Task: estimate the ωB97M-V//ωB97X-D3(BJ) result for gaseous ZrCl (name: zirconium monochloride) (remark: a ground state's spin is unsure).
Answer: multiplicity of the electronic ground state 4

Q: What does ωB97M-V//ωB97X-D3(BJ) give for gaseous PH(NH2)⁻ (anion of: amidohydridophosphorus)?
A: The multiplicity of the electronic ground state is 1.

Q: What does ωB97M-V//PBE0-D3(BJ) give for gaseous Ru(vtms)(CO)4 (vtms: vinyltrimethylsilane)?
A: The ground-state spin multiplicity (2S+1) is 1.

Task: estimate the ωB97M-V//ωB97X-D3(BJ) result for gaseous WCp(NO) (name: (cyclopentadienyl)(nitrosyl)tungsten) (remark: a ground state's spin is unsure; spin-contaminated).
Answer: multiplicity of the electronic ground state 3

Task: estimate the ωB97M-V//PBE0-D3(BJ) result for gaseous W(PF3)4.
Answer: ground-state spin multiplicity (2S+1) 1

Q: What does ωB97M-V//ωB97X-D3(BJ) give for gaseous Cu(OAc)2⁻ (rearranged, anion of: bis(acetato)copper)?
A: The multiplicity of the electronic ground state is 1.

Task: estimate the ωB97M-V//ωB97X-D3(BJ) result for gaseous MoCp(allyl)⁺ (cation of: (allyl)(cyclopentadienyl)molybdenum) (remark: a ground state's spin is unsure).
Answer: multiplicity of the electronic ground state 4

Q: What does ωB97M-V//ωB97X-D3(BJ) give for gaseous InMe(SiMe3)⁺ (cation of: methyl(trimethylsilyl)indium)?
A: The multiplicity of the electronic ground state is 1.